First-principles data

[r2SCAN] InGaZnO4 (amorphous, quench rate = 3 K/ps), Ga atom (neighbours O at 1.90, 1.91, 1.95 and 2.04 Å; H at 1.58 Å; nearest metal Ga at 2.81 Å; 1.58 Å from the defect) at interstitial H (charge -1; as H on metal; nearest metals Ga at 1.6 Å, Zn at 2.0 Å, Zn at 2.4 Å, Ga at 3.1 Å and Zn at 3.1 Å) (remark: such values missed their lab check; a learned potential made the glass; usually not the lowest form at this charge; the sign means little, as η is near 1): quadrupole coupling C_Q of ⁷¹Ga = -26.9 MHz, field-gradient asymmetry η = 0.94
[LAK on r2SCAN geometries] amorphous 3:1:2 indium-gallium-zinc oxide, O atom (bonded to 3 In and 1 Zn; 3.64 Å from the defect) at an O vacancy (charge +2; the missing O was bonded to 2 In and 1 Zn; nearest metals Zn at 2.0 Å, In at 2.3 Å, In at 2.6 Å, Ga at 3.2 Å and Zn at 3.3 Å) (remark: such values missed their lab check; a learned potential made the glass): quadrupole coupling C_Q of ¹⁷O = -1.81 MHz
[r2SCAN+rVV10] a free-standing (10-10) film of 6 cation layers cut from wurtzite (P63mc) AlN, 2×1 cell, with 1 H2O taken up on each face per 31 Å² cell (remark: not checked against measurements): energy relative to the bulk wurtzite (P63mc) phase and free H2O at 0 K = 93.3 meV per cation
[PBE0-D3(BJ)//ωB97X-D3(BJ)] gaseous Al(CF3)3, name: tris(trifluoromethyl)aluminium (remark: not checked against measurements): adiabatic ionization energy (the cation is in loosely held pieces) = 8.18 eV, vertical electron affinity = 1.47 eV, adiabatic electron affinity = 2.35 eV, anion vertical detachment energy = 3.41 eV